Simulation summary

layered hexagonal (held flat) Zn0.67Mg0.33O with Y on 12.5% of the cation sites and compensating vacancies on 6.25% of the cation sites, stress-free, one quasi-random Zn23Mg16Y6O48 cell by r2SCAN (remark: the same calculation in HSE06 missed its lab check) → calculated band gap (counting any defect levels) 1.82 eV
wz-AlN:Ca,Hf with 8.33% Ca and 8.33% Hf as percentages of all cation sites, (0001) layer under equibiaxial strain of 0%, one Al40Ca4Hf4N48 special quasi-random cell, domain-wall-free polarity inversion through the h-BN-like layered structure by HSE06 on r²SCAN+rVV10 geometries → calculated band gap (at the transition state) 2.92 eV
ZnBr2/HfSe2 bilayer with CdI2-type ZnBr2 over HfSe2, antiparallel, in AbC BaC stacking, anion positions in capital letters, lowest plane first, strained to remove the lattice mismatch by HSE06 on r²SCAN+rVV10 geometries (remark: not checked against measurements) → calculated band gap 1.24 eV
Mg-doped polar orthorhombic HfO2 (Pca2₁) with Mg on 6.25% of cation sites and charge-compensating vacancies on 3.12% of O sites, film constrained in plane to the (111) net of the polar phase, biaxially strained by 0%, own lowest-energy orientation, alloy modeled by one Hf30Mg2O62 SQS by LDA (remark: not checked against measurements) → calculated band gap (counting any defect levels) 3.83 eV